DFT results

HSE06 run on Sr₂AgZn₄Ga₃ (P4̄m2), neutral Zn interstitial, 30-atom supercell, elemental reference states (remark: doubtful: it includes the strain energy of another functional's geometry) finished: energy of formation = 1.69 eV
HSE06 run on CdGa₂HfO₆(112̄0) surface (P3̄m1), 6.8 Å thick layer finished: calculated band gap = 3.31 eV
LDA run on In5As2Sb3 (C2/m), (110) surface, 7.8 Å film finished: work function φ = 4.45 eV
SevenNet-l3i5 (machine-learned potential) run on ScTe (P6₃/mmc), substitutional Mn on the Sc site, 1 out of 16 finished: substitution energy E_sub = 1.45 eV